gaseous BH2(NEtMe), name: (ethylmethylamino)borane by ωB97X-D3(BJ) → B Hirshfeld charge 0.10 e, partial charge (Hirshfeld) per terminal H on the central B -0.07 e, Hirshfeld partial charge on the ethylmethylamino group 0.05 e
gaseous BO(OH), name: hydroxooxoboron by ωB97X-D3(BJ) → B Hirshfeld charge 0.40 e, net Hirshfeld charge on the single-atom oxygen ligand of the central boron -0.40 e, Hirshfeld charge on the hydroxyl group -0.01 e
gaseous BH(OH2), name: aquahydridoboron by ωB97X-D3(BJ) (remark: a structure keeps a stray imaginary mode; the neutral has a lower form) → B Hirshfeld charge -0.23 e, net Hirshfeld charge on the single-atom hydrogen ligand of the central boron -0.11 e, Hirshfeld charge on the aqua ligand 0.33 e
gaseous BH3(NMe3), name: trihydrido(trimethylamine)boron by ωB97X-D3(BJ) → B Hirshfeld charge -0.10 e, partial charge (Hirshfeld) per terminal H on the central B -0.11 e, Hirshfeld charge on the trimethylamine ligand 0.41 e